Task: estimate the r2SCAN+U result for Ti<sub>5</sub>Cr<sub>4</sub>GeO<sub>18</sub> (P-1).
Answer: minimum optical phonon frequency at q = 0 139 1/cm

Q: What does r2SCANh give for ordered Sn<sub>0.75</sub>Ge<sub>0.25</sub>S (R3) (remark: without LO-TO splitting)?
A: The top zone-centre optical mode is 308 1/cm.

Task: estimate the r2SCAN result for the (111) surface of K3Ga3Sn12Ge8 (Pm-3n).
Answer: ionization energy 4.54 eV

Task: estimate the r2SCAN result for the (01-12) InIr<sub>3</sub>Ca<sub>2</sub> surface (R-3m).
Answer: WF 3.57 eV

Task: estimate the r2SCAN, from the optical spectrum result for C20H56Br (Pm) (wavelength: 633, thickness: 10).
Answer: plasma frequency of the conduction electrons 1.89 eV

Task: estimate the r2SCAN result for Cd<sub>5</sub>Ag<sub>6</sub>La (I4<sub>1</sub>/a).
Answer: min. optical phonon freq. 30 1/cm, frequency of the highest optical mode at q = 0 neglecting LO–TO splitting 168 1/cm and frequency ω for in-phase motion of lanthanum and its periodic copies 71 1/cm

Q: What does Meep, on r2SCAN+U with the gap of HSE06 give for TiCu<sub>2</sub>O<sub>4</sub> (Imma)?
A: The polarization extinction ratio (PER) of the wire grid at 193 nm is 23.9 dB and the transmission of the wire grid at 193 nm is 33 %.

Task: estimate the r2SCAN+rVV10 result for ScBeAsS (P3m1) (temperature: 300, grain: 20).
Answer: κ<sub>L</sub> along the highest-κ direction at 300 K (r2SCAN, BTE) 19.33 W m-1 K-1, isotope-pure κ<sub>ph</sub> at T = 300 K, averaged over directions (BTE, r2SCAN) 18.60 W m-1 K-1, four-phonon (4ph) share of scattering among the phonons responsible for heat transport at 300 K from the Peierls–Boltzmann equation in r2SCAN 6.4 %, r2SCAN BTE mean free path Λ<sub>50</sub> at 50% thermal conductivity accumulation at 300 K 65.4 nm, BTE-calculated LTC along the a axis at 300 K using r2SCAN 19.33 W m-1 K-1 and phonon thermal conductivity along b at 300 K from r²SCAN Boltzmann transport calculations 19.33 W m-1 K-1

Task: estimate the HSE06 result for Co<sub>4</sub>W<sub>2</sub>Ti<sub>2</sub>CaNaGeAs<sub>5</sub> (Pm).
Answer: computed smallest direct band-gap energy E<sub>g</sub>,dir 0.93 eV

Q: What does r2SCAN+rVV10 give for In<sub>4</sub>Ir<sub>3</sub>Ru (Im-3m)?
A: The net magnetization is 0.00 μB per atom.

Q: What does a learned potential, on a structure that the potential relaxed and DFT didn't give for Re<sub>2</sub>B (C2/m)?
A: The MLIP-relaxed volume (no DFT relaxation) is 11.52 Å³ per atom, the MLIP formation energy (MLIP-relaxed structure, no DFT relaxation) is -0.192 eV per atom and the energy relative to competing phases from a machine-learning potential, on a geometry optimized with the potential but not with DFT is 39 meV per atom.

Task: estimate the r2SCANh result for Ti<sub>2</sub>ZnCaO<sub>6</sub> (P4<sub>2</sub>mc).
Answer: static relative permittivity 181.0

Q: What does r2SCAN give for MgYO (Cmce)?
A: The ΔH<sub>f</sub> is -2.13 eV per atom.

Q: What does r2SCAN give for Ti9B2N8 (R-3m)?
A: The ρ is 5.29 g/cm3, the energy relative to competing phases is 15 meV per atom, the cohesive energy (E<sub>coh</sub>) is 6.68 eV per atom and the total DOS at the Fermi energy is 0.38 per eV per atom.

Task: estimate the r2SCAN result for KUS3 (Cmcm).
Answer: largest local moment 1.21 Bohr magnetons, μ_0M_s 0.00 T and magnetic energy difference ΔE = E<sub>other</sub> − E<sub>FM</sub> (lowest-energy other order) -11 meV per magnetic atom

Task: estimate the r2SCAN+rVV10 result for the (100) GeIrS surface (P2<sub>1</sub>/c).
Answer: γ<sub>surf</sub> 1.05 J/m2